Calculated properties

## Pt2CuIn4 in R-3m
r2SCAN+SOC results
remark: doubtful: it includes the strain energy of another functional's geometry
formation energy: -0.4 eV per atom

## MoV (110) in P4/nmm, slab thickness = 10.8 Å
DFT (LDA) results
work function: 5.1 eV

## Mn2Ge, thin (10-10)-oriented layer, ≈14-Å-thick layer
DFT-HSE06 results
remark: doubtful
work function: 4.1 eV

## Mo2Ti3 (0001) in R-3m, slab thickness = 18.3 Å
EAM (force field) results
surface energy: 1.8 J/m²

## rhombohedral barium titanate in R3m, Pb_Ti, sublattice concentration 1/7
DFT-HSE06 results
remark: doubtful: it includes the strain energy of another functional's geometry
substitution energy: 7.9 eV

## cubic Rh2CuO4, F_O, sublattice concentration 1/16
vdW-DF results
net spin moment of the cell: 1.492 μB
largest spin moment on one atom: 0.160 μB

## Pd6Ba2BAs in R-3m, F_B, sublattice concentration 1/4
DFT-HSE06 results
density of states within about 0.4 eV of the Fermi level: 0.364 states/eV per atom

## Bi2In2Ba2P in C2/m
DFT-PBEsol results
bulk modulus: 34 GPa